Computed values

Calculations on Ca/Sn co-substituted wurtzite GaN with cation-site fractions of 16.7% Ca and 16.7% Sn (stress-free, one quasi-random Ga32Ca8Sn8N48 cell, single domain) with r²SCAN (remark: not checked against measurements) yield an elastic stiffness C11 of 254 GPa, an elastic stiffness C12 of 113 GPa, an elastic stiffness C13 of 96 GPa, an elastic stiffness C33 of 252 GPa and an elastic stiffness C44 of 67 GPa. With r²SCAN, we obtain for the Al adatom on the Al-terminated D0_22 Al3Hf(112) surface (top atoms shifted to the lowest form found in the cut's own cell) (remark: not checked against measurements; uses lower magnetic states in which it wasn't relaxed) a hop-rate prefactor along [11-1] (Vineyard, harmonic approximation) of 13 THz and an imaginary frequency of the transition state for diffusion along [11-1] (absolute value) of 1.8 THz.